DFT results

Ta2AsP [No. 187], uniaxial strain ε = +1% along [11-20] / GGA-PBE / density of states within about 0.2 eV of the Fermi level 0.161 states/eV per atom
Ba2TiRuO6 [No. 123], biaxial ε_∥ = +0.5%, (100) plane / GGA-PBE / density of states within about 0.2 eV of the Fermi level 0.382 states/eV per atom / spin polarisation near the Fermi level 18.77 % / energy relative to the unstrained cell 0.444 meV/atom / mean in-plane stress, positive in tension 1.319 GPa
BaPbNb2O6 [No. 123] / r²SCAN / density of states within about 0.2 eV of the Fermi level 0.297 states/eV per atom
Ti3CoSi4 [No. 47], under an applied pressure of 16 GPa / GGA-PBEsol / density of states within about 0.2 eV of the Fermi level 0.957 states/eV per atom / largest spin moment on one atom 0.000 μB